Computed values

wurtzite SnC [P6₃mc], biaxially strained by +0.75% in the (0001) plane | optB88-vdW | computed energy gap: 0.59 eV
Hf3ZrO8 [P-4m2] | GGA-PBEsol (remark: without LO-TO splitting) | highest optical phonon frequency at Γ: 669 cm^-1
Al₅InAs₃P₃ [P1], +3.6% uniaxial deformation along [100] | SevenNet-0+D3(BJ) (machine-learned potential) | mean atomic volume: 22.5 Å3/atom
Hf₂WTi₂C₅ [R3m], +2.25% uniaxial deformation along [11̄00] | GGA-PBE | computed energy gap: 0.00 eV